Computed values

At the rev-vdW-DF2 level, the elementary step SiH3CH3* → SiH2CH3* + H* on the Co/Si-terminated CoSi(100) surface precovered by 1.3 iPr-amd nm⁻² (1.56 nm² cell, iPr-amd: N,N'-diisopropylacetamidinate) shows a length of the breaking Si-H bond in the transition state of 2.47 Å, a TS imaginary mode frequency with a frozen slab (absolute value) of 455 1/cm, a q_Bader(ads) at the TS of -0.27 e and a ΔZPE‡ (forward) of -0.06 eV.